Computed values

| formula | space group | theory | ΔE_f [eV per atom] |
|---|---|---|---|
| Y-Co-Ga compound Y3Co7Ga2 | R-3m, no. 166 | r2SCAN | -0.2 |
| HfCoSi2 (hafnium cobalt silicide) | Immm, no. 71 | r2SCAN | -0.7 |
| Mn-Ag-Au compound MnAg4Au5 | P4/mmm, no. 123 | r2SCAN | -0.1 |
| Ba2CmWO6 | C2/m, no. 12 | r2SCAN+U | -3.0 |
| Y6AlS3 (yttrium aluminum sulfide) | P21/m, no. 11 | r2SCAN+rVV10 | -1.4 |
| Ti-Ta-Rh compound Ti3TaRh | C2/m, no. 12 | r2SCAN | -0.4 |
| V3SIBr6 | Cm | r2SCAN+U+rVV10 | -0.9 |
| Ti-W compound TiW2 | I4/mmm, no. 139 | r2SCAN | 0.0 |
| K5Cs2O2Br3 | I4/mmm, no. 139 | r2SCAN+rVV10 | -1.6 |
| C16H10Br2O3 | P-1, no. 2 | r2SCAN+rVV10 | -0.1 |
| LaBiTe | Pnma | r2SCAN+rVV10 | -1.4 |
| LaAcI5 | P21/m | r2SCAN+rVV10 | -1.7 |
| NbRu2P12 (niobium ruthenium phosphide) | C2/c, no. 15 | r2SCAN | -0.5 |
| CsInSnBr6 (cesium indium tin bromide) | P312, no. 149 | r2SCAN+rVV10 | -1.2 |
| Hf-Co-Ga compound Hf3Co6Ga2 | Im-3m, no. 229 | r2SCAN | -0.3 |
| Ti-Mo-Zn compound Ti2MoZn | P4/mmm, no. 123 | r2SCAN | -0.2 |
| AgCdRhF6 (silver cadmium rhodium fluoride) | P42nm, no. 102 | r2SCAN | -1.9 |
| Tl2CeNp2S6 (thallium cerium neptunium sulfide) | C2/m, no. 12 | r2SCAN+rVV10 | -1.6 |
| NaAc2InTe4 (sodium actinium indium telluride) | P2/m, no. 10 | r2SCAN+rVV10 | -1.4 |
| AmAt3 | R-3, no. 148 | r2SCAN+rVV10 | -1.1 |
| Pt5GeAs | P4/mmm | r2SCAN | -0.2 |
| TlPbCeBr6 (thallium lead cerium bromide) | P-31c, no. 163 | r2SCAN+U | -1.6 |
| RbKHfTe3 (rubidium potassium hafnium telluride) | P21/m, no. 11 | r2SCAN+rVV10 | -1.2 |
| BiIn2SnSe4 | P2/m | r2SCAN+rVV10 | -0.4 |
| PbBa2AsP | P21/m, no. 11 | r2SCAN+rVV10 | -1.0 |
| CdBrCl | R3m, no. 160 | r2SCAN+rVV10 | -1.2 |
| Mg30CrSnO32 (magnesium chromium tin oxide) | P4/mmm, no. 123 | r2SCAN+U | -2.9 |
| Ti-Nb-V compound TiNb6V | Cmmm, no. 65 | r2SCAN | 0.0 |
| La4SbAs2S | Imma, no. 74 | r2SCAN+rVV10 | -1.9 |
| Sc-Co-Cu compound Sc5CoCu4 | P4/mmm, no. 123 | r2SCAN | -0.3 |
| Sc2PtZn2 | Cmmm | r2SCAN | -0.7 |
| La8FeGa2 | C2/m | r2SCAN | -0.2 |